{"compound": "C2SiTa", "space_group": "Pm, no. 6", "method": "r²SCAN", "lattice constant a [Å]": 5.666, "lattice constant b [Å]": 3.210, "lattice constant c [Å]": 13.48, "density [g/cm³]": 7.892, "mean distance to the nearest neighbour [Å]": 1.942, "β of the conventional cell [°]": 90.86}
{"compound": "fcc Ni", "system": "NSP calculation", "method": "PBE", "lattice constant a [Å]": 3.511, "density [g/cm³]": 9.010, "mean distance to the nearest neighbour [Å]": 2.482, "lab value": "Ni (Fm-3m): density = 8.9 g/cm³ (fibre); Ni (fcc, Fm-3m): a = 3.524 Å"}
{"compound": "Al3In3N5P", "space_group": "P3m1, no. 156", "system": "under biaxial strain of +0.8% in the (0001) plane", "method": "r²SCAN", "lattice constant a [Å]": 3.408, "lattice constant c [Å]": 17.06, "density [g/cm³]": 5.094, "mean distance to the nearest neighbour [Å]": 2.010, "shortest distance from P to its first shell of neighbours [Å]": 2.417, "longest distance from P to its first shell of neighbours [Å]": 2.550}
{"compound": "PdSb2", "space_group": "C2/c, no. 15", "system": "under biaxial strain of -2.4% in the (001) plane", "method": "PBEsol", "lattice constant a [Å]": 7.085, "lattice constant b [Å]": 6.607, "lattice constant c [Å]": 6.857, "density [g/cm³]": 8.054, "mean distance to the nearest neighbour [Å]": 2.572, "shortest distance from Pd to its first shell of neighbours [Å]": 2.572, "lab value": "unstrained PdSb2 (pyrite, Pa-3): density = 8.625 g/cm³ (298 K)"}